Computed values

## intermediate of the gas-phase ligand exchange Ta((CH3)3CN)(N(CH3)2)3 + Al(CH3)2Cl → Ta((CH3)3CN)(N(CH3)2)2Cl + Al(N(CH3)2)(CH3)2, total spin 0, having both the existing and the new bonds
ωB97X-D3(BJ) results
r_Al–N (bond formed during the reaction): 1.94 Å
MBO(Al–N) for the bond formed during the reaction: 0.62

## gas-phase formation of AlH(NH$_2$)$_2$ and CH$_4$ from AlH(CH$_3$)(NH$_2$) and NH$_3$ by protonolysis
ωB97X-D3(BJ) results
d(Al–N) of the new bond in the first product: 1.77 Å
MBO(Al–N) for the new bond in the first product: 1.18
q$_{Hirshfeld}$(Al) in product 1: 0.55 e
H–C internuclear separation for the new bond in the second-listed product: 1.10 Å
Mayer bond order between the newly bonded H and C atoms in the second product: 1.00

## transition state of the gas-phase ligand exchange V(N(CH3)2)4 + AlH3 → VH(N(CH3)2)3 + AlH2(N(CH3)2), doublet path, step 1 of 2
ωB97X-D3(BJ) results
r_Al–N (bond formed during the reaction): 3.55 Å
MBO(Al–N) for the bond formed during the reaction: 0.04